Crystal & Symmetry & Theory & Modulus of rigidity [GPa] & Elastic modulus [GPa] \\
\hline
epsilon-indium(III) sulfide & - & PBEsol & 25 & 68 \\
Ti2MoSi & F-43m & r²SCAN & 27 & 78 \\
BaSm2PdO5 & P4/mbm & r²SCAN & 65 & 169 \\
KGdRu$_3$Si$_2$As & P4/nmm, no. 129 & r²SCAN & 21 & 53 \\
double perovskite lanthanum magnesium titanate & - & PBEsol & 86 & 218 \\
RbLiO & P4/nmm, no. 129 & r²SCAN+rVV10 & 24 & 57 \\
Ni$_{20}$Sn$_2$GeB$_6$ & Fm-3m, no. 225 & r²SCAN & 78 & 211 \\
Ba$_2$ZnNiO$_5$ & Amm2, no. 38 & r²SCAN & 46 & 116 \\
Nb$_4$KrF$_{22}$ & P1, no. 1 & r²SCAN+rVV10 & 8 & 20 \\
GeSb2O6 & P312 & r²SCAN+rVV10 & 70 & 183 \\
Ba$_2$TaAs$_3$ & Cmcm, no. 63 & r²SCAN+rVV10 & 26 & 67 \\
KSc$_4$Zr$_4$Nb$_2$C$_9$F$_2$ & R-3m, no. 166 & r²SCAN+rVV10 & 107 & 266 \\
LiBaMgGaSiN$_4$ & P4$_2$, no. 77 & r²SCAN+rVV10 & 77 & 192 \\
NiRh$_4$Ga$_3$ & Pmmm, no. 47 & r²SCAN & 88 & 232 \\
Ba$_4$InC$_6$H$_4$ & P-3m1, no. 164 & r²SCAN+rVV10 & 41 & 101 \\
ScV$_3$O$_9$ & C2/m, no. 12 & r²SCAN+U & 43 & 107 \\